Computed values

DFT-PBE run on HfTi2VS8 (P2) finished: formation energy = -1.1 eV/atom
r²SCAN+rVV10 run on BaLaAlO₄ (I4mm) finished: formation energy = -3.5 eV/atom
DFT-PBE run on Ta₃SnSe₆ (P6₃/mcm) (remark: doubtful: it includes the strain energy of another functional's geometry) finished: formation energy = -0.7 eV/atom
PET-OMat-S (machine-learned potential) run on ordered Hf₀.₅Ti₀.₅N (P4/mmm) finished: formation energy = -1.8 eV/atom
DFT-PBE run on WReTe4 (P-6m2) (remark: doubtful: it includes the strain energy of another functional's geometry) finished: formation energy = 0.2 eV/atom
SevenNet-l3i5 (machine-learned potential) run on MnCoTe (F-43m) finished: formation energy = -0.1 eV/atom
DFT-PBEsol run on TaRuCo₂ (P4/mmm) (remark: doubtful: it includes the strain energy of another functional's geometry) finished: formation energy = -0.2 eV/atom
DFT (r2SCAN) run on ordered Sn₀.₅Si₀.₅O₂ (P4̄2₁m) finished: formation energy = -2.3 eV/atom
rev-vdW-DF2 run on PbSnS₂ (R3m) finished: formation energy = -0.4 eV/atom
WC run on ordered Mg₀.₂₅Zn₀.₇₅O (Amm2) finished: formation energy = -1.9 eV/atom
DFT-PBE run on Ni₂InSn (Fm3̄m) finished: formation energy = -0.1 eV/atom
rev-vdW-DF2 run on ordered NiS₀.₅Se₀.₅ (P4mm) finished: formation energy = -0.3 eV/atom